Simulation summary

formula; symmetry; case; theory; result
Zr2NiAl3; P63/mmc; -; r2SCAN meta-GGA; formation energy -0.63 eV per atom
Cu2GeTe2Se; Cmc21; -; r2SCAN+rVV10; "reflectance (450 nm) 32 %; reflectance (550 nm) 35 %; reflectance (633 nm) 36 %; reflectance (650 nm) 37 %"
Li2LaAtO6; R-3; -; r2SCAN meta-GGA; "electrons per atom (filled shells, O 2p) 5.0; band centre from the valence band top (filled shells, O 2p) -1.53 eV"
TbPd2Ge; Pnma; -; r2SCAN meta-GGA; "reflectance (450 nm) 46 %; reflectance (550 nm) 54 %; reflectance (633 nm) 54 %; reflectance (650 nm) 54 %"
K2Dy2NpSe6; C2/m; 237Np Mössbauer spectroscopy; r2SCAN+rVV10; isomer shift against NpAl2 (Np) -1 mm/s
Y2Pt5Ga4; Fmmm; -; r2SCAN meta-GGA; formation energy -0.93 eV per atom
K3Ce3PuSe8; R-3m; -; r2SCAN+rVV10; "states at the Fermi level per eV per atom of its element (Ce 5d) 0.024; states at the Fermi level per eV per atom of its element (Ce 4f) 4.11; states at the Fermi level per eV per atom of its element (Pu 6d) 0.008; states at the Fermi level per eV per atom of its element (Pu 5f) 3.43; states at the Fermi level per eV per atom of its element (Se 4p) 0.027"
TaCu; Pmmn; -; r2SCAN meta-GGA; "permittivity at 633 nm (ε1) 8.1; permittivity at 633 nm (ε2) 26"
Sr3Zn6Sn5; Pmmn; -; r2SCAN meta-GGA; "electrons per atom (filled shells, Zn 3d) 10; band centre from the Fermi level (filled shells, Zn 3d) -7.66 eV; electrons per atom (filled shells, Sn 5s) 1.7; band centre from the Fermi level (filled shells, Sn 5s) -7.42 eV; electrons per atom (filled shells, Sn 5p) 3.8; band centre from the Fermi level (filled shells, Sn 5p) -2.44 eV"
Y3NbPd12; P4/mmm; -; r2SCAN meta-GGA; "colour CIELAB (L*) 77; colour CIELAB (a*) 4; colour CIELAB (b*) -3; colour CIELAB (C*) 5"
La3SiSb; Cmmm; -; r2SCAN+rVV10; states at the Fermi level 0.45 per eV per atom
La6Rh2N; P21/c; -; r2SCAN meta-GGA; "mean Bader charge (La) 1.01 e; mean Bader charge (Rh) -2.05 e; mean Bader charge (N) -1.79 e"
Ba2Pt4ZnAs3; P-4m2; -; r2SCAN meta-GGA; "plasma frequency 3.96 eV; rms Fermi velocity 5.16 ×10⁵ m/s; resistivity times mean free path 17.3 ×10⁻¹⁶ Ω m²; lowest plasma frequency 3.14 eV; highest plasma frequency 4.31 eV; resistivity times mean free path along best axis 14.2 ×10⁻¹⁶ Ω m²"
Rb2KCoH6; Fm-3m; -; HSE06 hybrid DFT; calculated band gap 4.40 eV
MgH4C4O6; I222; -; r2SCAN+SOC; r2SCAN gap with the coupling 4.95 eV
Sc2BiSe; R-3m; -; r2SCAN meta-GGA; "reflectance (450 nm) 42 %; reflectance (550 nm) 40 %; reflectance (633 nm) 38 %; reflectance (650 nm) 38 %"
Rh2PdIn4; I4/mmm; -; r2SCAN meta-GGA; "interband ε2 (3 eV) 10; interband ε2 (5 eV) 8.9"
TlTaSBr4; C2; -; r2SCAN+rVV10; "mean Bader charge (Tl) 0.76 e; mean Bader charge (Ta) 2.21 e; mean Bader charge (S) -0.81 e; mean Bader charge (Br) -0.54 e"
CsF5; P63/mmc; -; r2SCAN meta-GGA; distance to the next valence band 0.00 eV
BaSr7Ti8O24; Pm-3m; -; r2SCAN meta-GGA; "field gradient Vzz (Ba) 0.00 ×10²¹ V/m²; field gradient Vzz (Ti) 0.24 ×10²¹ V/m²; field gradient's asymmetry (Ti) 0.00; quadrupole coupling size (Ti) 1.46 MHz; highest NQR line (Ti) 0.313 MHz"
Y3InO6; R-3; -; r2SCAN meta-GGA; "electron density of states mass 0.47 m_e; effective density of conduction states at 300 K 8.1e+18 per cm³; distance to the next conduction band 1.20 eV; hole mass 3.6 m_e; hole density of states mass 11 m_e; effective density of valence states at 300 K 9.2e+20 per cm³"
Ba3BP3O12; Ibca; -; r2SCAN meta-GGA; "electrons per atom (filled shells, O 2p) 5.1; band centre from the valence band top (filled shells, O 2p) -2.74 eV"
Nb3V3Ir2; R32; -; r2SCAN meta-GGA; states at the Fermi level 0.53 per eV per atom
MgAuGa3; P21/m; -; r2SCAN meta-GGA; "electrons per atom (filled shells, Au 5d) 9.6; band centre from the Fermi level (filled shells, Au 5d) -5.67 eV; electrons per atom (filled shells, Ga 4s) 1.2; band centre from the Fermi level (filled shells, Ga 4s) -6.24 eV; electrons per atom (filled shells, Ga 4p) 2.3; band centre from the Fermi level (filled shells, Ga 4p) -4.08 eV"